First-principles data

Task: estimate the r2SCAN on r2SCAN+rVV10 geometries result for intact adsorbed Ru(EtCp)2 on amorphous HfO2 with 6.7 F per nm² (coverage 0.84 per nm²) (remark: one small patch, and a learned potential made the glass; the surface is metastable, as it has a lower form).
Answer: ΔE_vac relative to the adsorbate-free surface -0.71 eV

Task: estimate the rev-vdW-DF2 result for N in a subsurface interstitial site below the Si-terminated (021) surface of C49-TiSi₂ (axes a < c < b, the most weakly bound atom of an adsorbed layer of 9.8 N atoms/nm² (8 per cell), with the others left on the surface, most stable site up to 2.37 Å deep) (remark: the real surface would probably be partly covered by its own adatoms; the layer reconstructs the surface, and other reconstructions may be lower; a whole plane shifted sideways, so it may depend on the slab's size).
Answer: height h of N above the top atoms of the bare surface -0.55 Å, distance from the nitrogen atom to its nearest silicon neighbor 1.83 Å, distance from the nitrogen atom to its nearest titanium neighbor 1.98 Å, r(N···N) to the closest other N in the layer 2.58 Å and AIM atomic charge q_N -1.92 e

Task: estimate the binary-encounter-Bethe (BEB) theory on G0W0 levels//ωB97X-D3(BJ) result for gaseous NbF5(AsH3) (name: (arsine)pentafluoroniobium) (remark: not checked against measurements).
Answer: total electron impact ionisation cross-section at 12 eV 0.0277 Å², total electron impact ionisation cross-section at 15 eV 0.413 Å², total electron impact ionisation cross-section at 20 eV 3.01 Å², total electron impact ionisation cross-section at 30 eV 7.56 Å², total electron impact ionisation cross-section at 50 eV 12.0 Å² and total electron impact ionisation cross-section at 70 eV 13.7 Å²

Task: estimate the DFT (PBEsol) result for the band of the O-H stretch of weakly hydrogen-bonded OH bonded to Si (the higher in wavenumber of 2 such; 2 modes per cell) at the reacting site before the step O-SiMe3* + HfCl4 → O-HfCl3* + SiMe3Cl (earlier: SiMe3(NMe2) binds at O-H and loses NMe2 as HNMe2) on (101) surface of α-cristobalite SiO₂ with 4.9 Q³ silanols/nm² (1.6 nm² per periodic cell) (remark: not checked against measurements).
Answer: IR intensity per cell with the field normal to the surface 0.4 km/mol

Task: estimate the DFT (r2SCAN) result for an O atom (bonded to 2 In and 2 Ga; to 3 In and 1 Ga without the defect; 2.17 Å from the defect) at an O vacancy (charge +2; the missing O was bonded to 2 In and 2 Ga; nearest metals Ga at 2.3 Å, In at 2.3 Å, Ga at 2.4 Å, In at 2.6 Å and Ga at 3.4 Å) in indium gallium oxide (amorphous, 3 In per 1 Ga) (remark: such values missed their lab check; a learned potential made the glass; includes a lasting rearrangement of the glass).
Answer: C_Q(¹⁷O) -2.63 MHz and quadrupolar asymmetry 0.28

Task: estimate the DD-r2SCAN result for Ni on Ti's site in rutile TiO2 (P42/mnm) (net spin 2 μB at charge +2 and 1 μB at charge +1) (remark: the same atoms are lower as another defect; the spin is unsure; one charge is never the lowest (negative U); depends on the cell's size; from an extrapolated curve; such values missed their lab check).
Answer: reorganisation energy λ for q = +2, starting at the q = +1 equilibrium geometry 1.03 eV and HR factor, q = +2, starting at the q = +1 geometry 30

Q: What does r2SCAN ΔSCF give for the metal atom (of those within 4 Å) whose 1s level changes most at interstitial H (charge +1) in gallium zinc oxide (amorphous, 1 Ga per 2 Zn) (remark: not checked against measurements; a learned potential made the glass; without the cell's charged background, about 0.2 eV higher per unit of positive charge; some sites include a lasting rearrangement of the glass)?
A: The mean shift in Zn 2p core-electron binding energy (ΔCEBE) across 17 sites where the atom is zinc, measured from that element's average in the defect-free film is 0.26 eV, the minimum Zn 2p core-level binding-energy shift over 17 Zn sites (relative to the Zn mean in the defect-free film) is -0.37 eV and the Zn 2p chemical shift with respect to the average Zn 2p binding energy in the defect-free film, highest of 17 sites where that atom is zinc is 1.06 eV.

Task: estimate the DFT (r2SCAN) result for Mn on the Si site at the coincidence interface between tetragonal MoSi₂(110) and Ti-terminated TiN(111) (1 solute per 0.71 nm², 4:9 surface unit cell match, twist angle 0.1°, TiN strain 0.9% and 0.6%) (remark: this method missed its lab check; an idealized interface, with no sites tried inside the TiN; the conductor would break within itself first).
Answer: Rice-Wang change in cleavage work per impurity atom (negative when embrittling), impurity left on the TiN side of the cleaved interface 0.71 eV and change in work of separation per unit area, solute on the TiN fracture surface 0.16 J m⁻²

Task: estimate the r2SCAN molecular dynamics result for the recoil ejection of O from the surface of clean Ru(101̄0) + 17.4 O/nm² (single trajectory, topmost O bonded to 2 Ru atoms of the slab and given 6.749 eV of kinetic energy along the outward normal, 0.92 nm² supercell, T = 0 K).
Answer: normal kinetic energy of the O atom at 6.14 fs 5.58 eV, normal kinetic energy of the O atom at 13.39 fs 3.44 eV, normal kinetic energy of the O atom at 22.59 fs 2.01 eV, normal kinetic energy of the O atom at 34.46 fs 1.04 eV, normal kinetic energy of the O atom at 49.48 fs 0.55 eV and normal kinetic energy of the O atom at 72.99 fs 0.28 eV

Q: What does HSE06 on r2SCAN geometries give for indium zinc oxide (amorphous, 2 In per 1 Zn) (undefected) (remark: such values missed their lab check; a learned potential made the glass)?
A: The highest average absolute ⁶⁷Zn quadrupole coupling constant C_Q of 8 quenched models is 23.4 MHz and the 1σ scatter of the mean absolute C_Q = e²qQ/h of ⁶⁷Zn over 8 quenched samples is 1.3 MHz.

Q: What does r2SCAN+rVV10 give for the etch reaction Ni(s) + 2 HCl(g) + TMEDA(g) → NiCl2(TMEDA)(g) + H2(g) (TMEDA = tetramethylethylenediamine) of Ni bulk crystal (Fm-3m)?
A: The overall reaction energy per removed atom is -1.40 eV.

Task: estimate the HSE06 on r2SCAN geometries result for an O atom (bonded to 2 Ga and 1 Zn; 2.59 Å from the defect) at interstitial H (charge -1; as H on metal; nearest metals Ga at 1.6 Å, Ga at 2.5 Å, Ga at 2.9 Å, Ga at 3.0 Å and Ga at 3.2 Å) in amorphous Ga-Zn oxide (Ga:Zn = 2:1) (remark: such values missed their lab check; a learned potential made the glass; usually not the lowest form at this charge).
Answer: C_Q(¹⁷O) 5.06 MHz

Task: estimate the hybrid DFT (HSE06) result for the N_O-Hᵢ associate in B1 magnesium oxide (charge +1, spin 1/2, about Cs symmetry, nucleus: O with 6 Mg at 2.05 to 2.12 Å, 3.0 Å from the atom with the most spin, mean of 2 alike).
Answer: isotropic hyperfine parameter a for ¹⁷O -0.41 MHz, ¹⁷O anisotropic hfi parameter (A∥ − a)/2 -2.14 MHz, ¹⁷O CQ -0.23 MHz, η_EFG 0.70, local spin population from Voronoi analysis 0.010 electrons and site-projected net spin of p character (PAW sphere) 0.009 electrons

Q: What does LAK on r2SCAN geometries give for an H atom (of a hydroxyl; nearest O at 0.977 and 1.99 Å; its O has Zn at 1.94 Å (which has 4 O), Zn at 2.14 Å (5 O), In at 2.45 Å (4 O)) at interstitial H (charge -1; as a hydroxyl; nearest metals Zn at 2.4 Å, Zn at 2.9 Å, In at 2.9 Å, Zn at 2.9 Å and In at 3.0 Å) in indium zinc oxide (amorphous, 1 In per 3 Zn) (remark: such values missed their lab check, which had only other elements; a learned potential made the glass; it may ionize in a larger cell; metals trap two of the electrons, and in HSE06 such forms are almost never as stable as charge +1; includes a lasting rearrangement of the glass)?
A: The nuclear quadrupole coupling constant C_Q of ²H is 0.264 MHz and the quadrupolar asymmetry is 0.03.

Task: estimate the LDA on r2SCAN+rVV10 geometries result for a free-standing (-111) film of 6 cation layers cut from monoclinic (P21/c) Hf0.5Zr0.5O2 (Hf and Zr in alternate planes, bare, doped with 2 In for Hf and 1 O vacancy per 44 Å² cell, dopants in the second cation layer) (remark: the same calculation in r2SCAN+rVV10 missed its lab check; includes a move of the O vacancy to the surface).
Answer: segregation energy of indium relative to the middle of the film, negative if favourable -0.354 eV per In

Q: What does DFT (r2SCAN) give for the recoil ejection of W from the surface of initially bare W(110), then modified (added O: 4.7 per nm²) (kick along the outward normal to the W atom, which has 10 W-W and 2 W-O bonds to the surface and lies 1.15 Å below the highest atom, 0.85 nm² cell at 0 K)?
A: The average W-W bond length to the surface before the kick is 2.91 Å, the mean length of its W-O bonds to the surface before the kick is 2.09 Å, the Bader charge on the kicked W atom before the kick is 0.52 e, the mean partial charge from Bader analysis on the oxygen attached to it before momentum transfer is -1.05 e and the mean partial charge from Bader analysis on the tungsten attached to it before momentum transfer is 0.21 e.

Task: estimate the DFT (r2SCAN) result for a Zn atom (bonded to 3 O and 1 H; to 4 O without the defect; 1.81 Å from the defect) (the lower in coupling of 2 such) at an O vacancy holding one H (charge +1; as H on metal; the missing O was bonded to 1 In and 3 Zn; nearest metals Zn at 1.8 Å, Zn at 1.8 Å, Zn at 2.0 Å, In at 2.4 Å and Ga at 3.6 Å) in amorphous oxide with a metal composition of In:Ga:Zn = 1:1:4 (remark: such values missed their lab check; a learned potential made the glass).
Answer: ⁶⁷Zn quadrupolar coupling constant C_Q -33.8 MHz and quadrupolar asymmetry 0.84

Q: What does r2SCAN on HSE06 geometries give for the Be_Ga-Hf_Ga associate in monoclinic gallium oxide (defect charge +1, S = 1/2, Ga positions (4 × O, d_avg = 1.84 Å) and (6 × O, d_avg = 2.00 Å), ~C1 point symmetry)?
A: The sum of Be atomic spin populations is -0.01 electrons, the sum of Ga atomic spin populations is -0.02 electrons, the sum of Hf atomic spin populations is 0.00 electrons and the sum of O atomic spin populations is 1.03 electrons.

Q: What does DFT (r2SCAN) give for a Ga atom (bonded to 4 O; 3.73 Å from the defect) at an O vacancy (charge +2; the missing O was bonded to 1 In and 2 Ga; nearest metals Ga at 1.9 Å, Ga at 2.1 Å, In at 2.1 Å, In at 3.3 Å and Ga at 3.5 Å) in amorphous oxide with a metal composition of In:Ga:Zn = 3:2:1 (remark: such values missed their lab check; a learned potential made the glass; includes a lasting rearrangement of the glass)?
A: The gallium-71 quadrupolar coupling C_Q is -33.4 MHz and the quadrupolar asymmetry is 0.29.

Task: estimate the DD-PBE0 on HSE06 geometries result for W on Hf's site next to a vacancy of O in HfZrO4 (Pc) (polar orthorhombic phase, Hf and Zr in alternate (001) planes, charge -1, spin 1/2, on the O site with 1 Hf and 2 Zr at a mean 2.11 Å, about C1 symmetry, nucleus: Zr with 6 O at 2.15 to 2.40 Å and 1 W at 2.81 Å, 2.81 Å from the atom with the most spin) (remark: hardly checked against measurements for such a metal; this charge is never the stable one; the ground state is unsure; the isotropic part lacks core polarization).
Answer: anisotropic component (A∥ − A_iso)/2 of the ⁹¹Zr hyperfine tensor 1.73 MHz

Task: estimate the r2SCAN+rVV10 result for a short-circuited W(110)/ZrO₂(001)/W(110) capacitor with a polar Pca2_1 film (8 cation planes thick, bcc W strained to fit the film, abrupt single-domain model, polarization counted from cubic fluorite, with 1/2 O removed and 1/2 N added for each outermost cation at its top interface, polarized toward the top interface, at the interface that the polarization points toward) (remark: not checked against measurements).
Answer: number of contacts per unit area between film O and electrode W atoms 3.8 per nm², d_min(O_film–W_electrode) 2.02 Å, ⟨d⟩ of O(film)–W(electrode) contacts 2.07 Å, number of contacts per unit area between film N and electrode W atoms 11.3 per nm², d_min(N_film–W_electrode) 2.03 Å and ⟨d⟩ of N(film)–W(electrode) contacts 2.16 Å

Q: What does hybrid DFT (HSE06) give for N on O's site next to Si on Zr's site in monoclinic ZrO2 (P21/c) (charge +2, spin 1/2, on the O site with 3 Zr at a mean 2.09 Å, about C1 symmetry, nucleus: O with 1 N at 1.36 Å and 2 Zr at 2.08 to 2.20 Å, 1.36 Å from the atom with the most spin)?
A: The site-projected net spin of p character (PAW sphere) is 0.132 electrons.

Task: estimate the hybrid DFT (HSE06) result for a Zr_Ga center in CuAu-I ordered In₀.₅Ga₀.₅As (P4̄m2, tetragonal) (ordered alloy, lowest-energy configuration for each charge state) (remark: not checked against measurements).
Answer: hydrostatic strain-induced shift in formation energy for charge state q = +1 at ΔV/V = -1.5%, with EF at the valence band maximum 85 meV, hydrostatic strain-induced shift in formation energy for charge state q = +1 at ΔV/V = +1.5%, with EF at the valence band maximum -82 meV, ΔE_form (-2% biaxial strain, (001) plane, q = +1, EF at VBM) 228 meV, ΔE_form (+2% biaxial strain, (001) plane, q = +1, EF at VBM) -189 meV, change in defect formation energy at -1% strain under uniaxial stress along [100] of the tetragonal cell for charge state +1, Fermi level at the VBM 93 meV and change in defect formation energy at +1% strain under uniaxial stress along [100] of the tetragonal cell for charge state +1, Fermi level at the VBM -22 meV

Task: estimate the DFT (r2SCAN) result for a Zn atom (bonded to 5 O; to 4 O without the defect; 2.60 Å from the defect) at an O vacancy (charge +2; the missing O was bonded to 2 In and 1 Zn; nearest metals Zn at 2.1 Å, In at 2.5 Å, In at 2.5 Å, Zn at 2.6 Å and In at 3.4 Å) in indium zinc oxide (amorphous, 5 In per 1 Zn) (remark: such values missed their lab check; a learned potential made the glass).
Answer: ⁶⁷Zn quadrupolar coupling constant C_Q -16.0 MHz and quadrupolar asymmetry 0.50